NaZnCoH6 [P312] by HSEsol => calculated VBM–CBM gap 2.76 eV